DFT results

Task: estimate the AM05 result for NiAu₄Cu₅ [No. 123] (remark: doubtful: it includes the strain energy of another functional's geometry).
Answer: E_form 0.00 eV per atom

Q: What does DFT-r2SCAN give for the point defect Cr_W in HfWRuC [No. 187] (1 in 8)?
A: The cell length a is 3.046 Å, the lattice parameter c is 13.60 Å, the ⟨d_NN⟩ (dopant site, 3-fold coordination) is 2.012 Å and the change in cell volume per atom is -0.875 %.

Task: estimate the DFT-PBEsol result for the FeCoPt₂(100) surface [No. 139] (5.7 Å film).
Answer: net spin moment 1.50 μB per atom

Task: estimate the PBEsol+DMFT result for Co substituting for Ge in MgGeAs2 [I-42d] (1 in 10).
Answer: long-time d-shell moment in the paramagnet (maximum over sites) 0.876 μB and largest equal-time local magnetic moment of any d shell 1.631 μB